Computed values

When the reaction C-H* + RuO4 → C-(RuO4·H)* on α-cristobalite SiO2(101) with 4.9 OCH3 per nm² (1.63 nm² cell, gas at 10 Pa) is calculated with transition-state theory on HSE06-D3(BJ)//r2SCAN+rVV10 (remark: r2SCAN+rVV10 missed its lab check on sticking probabilities; its electronic state is in doubt), the Arrhenius activation energy at 250 °C, relative to the adsorbed state is 0.80 eV, the log10 of the first-order rate constant for reaction of the adsorbed species, in s⁻¹, at 250 °C is 3.3, the log10 of the rate constant of the reverse reaction in s⁻¹ at 250 °C is -13.2 and the decadic logarithm of the reaction probability per incident molecule at 250 °C is -8.4. We ran r2SCAN+rVV10 on the reaction O-H* + Ru(EtCp)(dmpd) → O-Ru(dmpd)* + EtCpH (Ru(EtCp)(dmpd) = (2,4-dimethylpentadienyl)(ethylcyclopentadienyl)ruthenium) on hydroxylated m-ZrO$_2$($\bar{1}$11) with 4.5 bridging OH/nm² (1.33 nm² cell) and found that its length of the new Ru-O bond in the product is 1.88 Å. We ran transition-state theory on ωB97M-V//r2SCAN+rVV10 on the reaction O-H* + ZnEt2 → O-ZnEt* + C2H6 (ZnEt2 = diethylzinc) on amorphous HfO2 with 6.7 OH per nm² (1.19 nm² cell, gas at 10 Pa) (remark: not checked against measurements; one patch of a glass that a learned potential made) and found that its activation energy from the local Arrhenius slope for gaseous product desorption at 250 °C is 0.22 eV and its lg(k$_{des}$/s⁻¹) for gaseous product desorption, T = 250 °C is 12.5. We ran transition-state theory on optB88-vdW//r2SCAN+rVV10 on bis(ethylcyclopentadienyl)ruthenium adsorbed on a full inhibitor layer of (dimethylamino)trimethylsilane (bound by SiMe3(NMe2) → SiC3H9* + C2H6N*; 1.2 per nm²) on tungsten (110) surface with an ordered (2×1) oxygen adlayer in three-fold hollows at half-monolayer coverage (1.70 nm² cell, gas at 10 Pa) (remark: not checked against measurements; with estimated vibrations) and found that its log10 of the equilibrium site occupancy (fraction of sites) by the intact molecule at 250 °C, neglecting reactions is -2.6.